Calculated properties

Calculations on PdNiSi₂ (Pmc2₁) with DFT (PBE) yield a density of states within about 0.2 eV of the Fermi level of 0.246 states/eV per atom. With DFT (PBEsol), we obtain for the (1 0 0) surface of PtCoAl (I4mm) (4.1-Å-thick slab) a density of states within about 0.2 eV of the Fermi level of 0.954 states/eV per atom, a spin polarisation near the Fermi level of -54.54 % and a largest spin moment on one atom of 1.810 μB. With DFT (PBE), we obtain for SrPd₂Ge₂ (I4/mmm) a density of states within about 0.2 eV of the Fermi level of 0.554 states/eV per atom. Calculations on the (0 1 0) surface of W₃Ge₂Si₄ (C2/m) (4.6-Å-thick slab) with DFT (PBE) yield a density of states within about 0.2 eV of the Fermi level of 0.572 states/eV per atom. With DFT (PBEsol), we obtain for the (1 1 0) surface of CsCl-type PdCu (6.3-Å-thick slab) (remark: doubtful) a density of states within about 0.2 eV of the Fermi level of 0.857 states/eV per atom. With LDA (VWN), we obtain for ordered Zr₀.₅Ti₀.₅Se₂ (P2/m) a density of states within about 0.2 eV of the Fermi level of 0.233 states/eV per atom. Calculations on the (1 1 0) surface of TaWO₄ (I4₁md) (7.4-Å-thick slab) with DFT (PBE) yield a density of states within about 0.2 eV of the Fermi level of 0.221 states/eV per atom. Calculations on the (001) surface of Ni3In2Bi2 (C2/m) (10.4 Å film) with DFT (PBE) yield a density of states within about 0.2 eV of the Fermi level of 0.677 states/eV per atom.